DFT results

trigonal Ge2SeCTe5 (#156) by vdW-DF-cx (remark: doubtful: the average over energy may be far from the value at the Fermi level itself, and can even change the other way) → DOS near E_F (about ±0.2 eV) 0.199 states/eV per atom
orthorhombic AgGa2As2 (#65) by PBE+D3 (remark: doubtful: the k-mesh, or the interpolation on it, may be too coarse) → DOS near E_F (about ±0.2 eV) 0.420 states/eV per atom
Ti3Co2NiSi3 (Amm2), +0.75% biaxial strain in the (001) plane by PBE → DOS near E_F (about ±0.2 eV) 0.773 states/eV per atom, E_strained − E_unstrained 1.477 meV per atom, avg. in-plane stress (+ = tension) 2.508 GPa
orthorhombic SrRuPt (#74), at the lattice parameters of SrFePt by PBEsol → DOS near E_F (about ±0.2 eV) 0.899 states/eV per atom